Calculated properties

α-cristobalite SiO2(101) with 4.9 single silanols per nm², V atom (in C3H8O2V; bonded to 2 O and H, and to O of the surface) of the adsorbed product of the step O-VO(OiPr)2* → O-VHO(OiPr)* + Me2C=O (earlier: VO(OiPr)3 binds at O-H and loses OiPr as iPrOH), coverage 0.61 per nm² by r²SCAN ΔSCF on r²SCAN+rVV10 geometries (remark: not checked against measurements; the product may have lower forms; less sure for a transition metal in a compound) -> initial-state part of the V 2p3/2 shift (relative to V bonded to 4 O in gaseous VO(OiPr)3) 0.76 eV